DFT results

| crystal | symmetry | experimental value | functional | result |
|---|---|---|---|---|
| HfTa<sub>2</sub>Pd<sub>9</sub> | I4/mmm | - | r2SCAN meta-GGA | imaginary part of the dielectric constant due to interband transitions at 0.5 eV 10; imaginary part of the dielectric constant due to interband transitions at 0.75 eV 7.9; imaginary part of the dielectric constant due to interband transitions at 1 eV 13; imaginary part of the dielectric constant due to interband transitions at 1.25 eV 19; imaginary part of the dielectric constant due to interband transitions at 1.5 eV 20; imaginary part of the dielectric constant due to interband transitions at 2 eV 22 |
| Ca<sub>2</sub>HfTaN<sub>4</sub> | P2/m | - | r2SCAN meta-GGA | ω<sub>p</sub> 4.45 eV; root-mean-square Fermi velocity 7.05 ×10⁵ m/s; ρλ 17.9 ×10⁻¹⁶ Ω m²; ω<sub>p</sub>,min 4.10 eV; largest intraband plasma frequency 4.84 eV; figure of merit ρλ along the optimal transport axis 15.7 ×10⁻¹⁶ Ω m² |
| KYb(SO<sub>4</sub>)<sub>2</sub> | P-1 | - | HSE06 hybrid DFT | calculated VBM–CBM gap 4.04 eV |
| Y<sub>5</sub>InAl<sub>2</sub> | I4/mcm | - | r2SCAN meta-GGA | V/N 27.9 Å³ per atom |
| NaGa(SeO<sub>4</sub>)<sub>2</sub> | C2/m | - | r2SCAN meta-GGA | average Bader charge of Na 0.91 e; average Bader charge of Ga 2.11 e; average Bader charge of Se 3.01 e; average Bader charge of O -1.13 e |
| Ca2MnSi2 | C2/m | - | r2SCAN meta-GGA | formation energy -0.51 eV/atom |
| Sc2Hf3NbN6 | C2/m | - | r2SCAN meta-GGA | CIE 1976 lightness 91; a* -3; yellowness (b*) 16; CIELAB chroma C* 17 |
| Nd<sub>4</sub>Si<sub>3</sub>S<sub>12</sub> | R3c | density = 4.25 g/cm³ (rhombohedral) | r2SCAN meta-GGA | shear modulus 20.0 GPa; Young's modulus E 54.1 GPa; Poisson ratio 0.35; mass density 4.09 g/cc; hydrostatic bulk modulus 59.6 GPa; universal elastic anisotropy index 1.1 |
| LaPd<sub>3</sub>Si<sub>2</sub> | C2/m | - | r2SCAN meta-GGA | elastic modulus c<sub>11</sub> 219 GPa; elastic modulus c<sub>12</sub> 95.5 GPa; elastic modulus c<sub>13</sub> 103 GPa; elastic modulus c<sub>22</sub> 186 GPa; elastic modulus c<sub>23</sub> 103 GPa; elastic modulus c<sub>33</sub> 190 GPa |
| Bi<sub>2</sub>MgO<sub>4</sub> | C2/m | - | r2SCAN + spin-orbit coupling | hole-band spin splitting 0.00 meV; coefficient α of the SOC-induced valence-band spin splitting 0.00 eV Å; magnitude of the conduction-band spin splitting 0.00 meV; conduction-band spin-splitting constant α 0.00 eV Å |
| Sc<sub>3</sub>Ni<sub>2</sub>Pd | P4/mmm | - | r2SCAN meta-GGA | formation energy -0.61 eV/atom |
| Ce2UAs2N2 | C2/m | - | r2SCAN meta-GGA | average Bader charge of Ce 1.83 e; average Bader charge of U 2.10 e; average Bader charge of As -1.40 e; average Bader charge of N -1.48 e |
| C<sub>10</sub>H<sub>6</sub>F<sub>2</sub>N<sub>4</sub> | P-1 | - | r2SCAN+rVV10 | calculated VBM–CBM gap 1.65 eV |
| LaNi2Ge | R-3m | - | r2SCAN meta-GGA | real part of the dielectric constant at a wavelength of 633 nm -5.2; ε″(633 nm) 14 |
| GdY<sub>3</sub>(PO<sub>4</sub>)<sub>4</sub> | Cm | - | r2SCAN meta-GGA | compression modulus 148 GPa |
| Ni<sub>5</sub>RhZn<sub>6</sub> | Cmmm | - | r2SCAN meta-GGA | formation energy -0.29 eV/atom |
| FeCoP | P-62m | - | r2SCAN meta-GGA | worst-axis ρ<sub>0λ</sub> 28.7 ×10⁻¹⁶ Ω m²; degree of transport spin polarisation 53 % |
| Y<sub>5</sub>Ru<sub>4</sub>Zn | P4/mmm | - | r2SCAN meta-GGA | V/N 20.2 Å³ per atom |
| NiRhGa<sub>2</sub> | P4/mmm | - | r2SCAN meta-GGA | formation energy -0.52 eV/atom |
| Ba<sub>3</sub>Bi<sub>2</sub>S<sub>7</sub> | C2/m | - | r2SCAN + spin-orbit coupling | hole-band spin splitting 0.00 meV; coefficient α of the SOC-induced valence-band spin splitting 0.00 eV Å; magnitude of the conduction-band spin splitting 0.00 meV; conduction-band spin-splitting constant α 0.00 eV Å |
| MnRhSb | F-43m | - | r2SCAN meta-GGA | imaginary part of the dielectric constant due to interband transitions at 0.5 eV 33; imaginary part of the dielectric constant due to interband transitions at 0.75 eV 18; imaginary part of the dielectric constant due to interband transitions at 1 eV 5.6; imaginary part of the dielectric constant due to interband transitions at 1.25 eV 4.1; imaginary part of the dielectric constant due to interband transitions at 1.5 eV 4.3; imaginary part of the dielectric constant due to interband transitions at 2 eV 10 |
| SmGdO2Se | P3m1 | - | r2SCAN meta-GGA | Gd–O nearest-neighbor distance 2.30 angstrom; Sm–O nearest-neighbor distance 2.33 angstrom; Gd–Se nearest-neighbor distance 3.01 angstrom |
| Y<sub>2</sub>Pd<sub>4</sub>AuGe<sub>3</sub> | P-4m2 | - | r2SCAN meta-GGA | bare Drude plasma energy 4.46 eV; smallest principal value of unscreened ħω_p 3.30 eV; lowest plasmon excitation energy 13.08 eV; −ε<sub>1</sub>/ε<sub>2</sub> at 633 nm 0.55; solar energy absorption of an opaque layer 36 %; visible light transmittance of a 10 nm film 42 % |
| YCuAg | C2/m | - | r2SCAN meta-GGA | CIE 1976 lightness 79; a* 1; yellowness (b*) 9; CIELAB chroma C* 9 |